DFT results

Formula; Case; Method; Remark; Result
β-Si3N4(0001) with 6.0 NH2 and 6.0 NH per nm²; "band of the twist of NH2 bonded to two Si (mixed with the Mo-N stretch of N bonded to Mo and Si; Si-N stretch of N bonded to Mo and Si; one mode per cell) at the reacting site after the step N-MoF5* + N2H4 → N-MoF4(NHNH2)* + HF (earlier: MoF6 binds at N-H and loses F as HF; one surface proton had also moved), 1.5 nm² cell"; r2SCAN+rVV10; "not checked against measurements; the product may have lower forms"; infrared intensity per cell for polarization perpendicular to the surface 48 km/mol
low-cristobalite SiO2(101) (single-silanol coverage: 4.9 nm⁻²); band of the skeletal bend at C bonded to three C and Hf (3 modes per cell) at the reacting site after the step O-H* + Hf(MeCp)2Me(OMe) → O-Hf(MeCp)2(OMe)* + CH4, cell area 1.6 nm²; GGA-PBEsol; "not checked against measurements; another conformer than in r2SCAN+rVV10; the product may have lower forms; rough, from few k-points"; total in-plane IR intensity per cell (both components added) 8.6 km/mol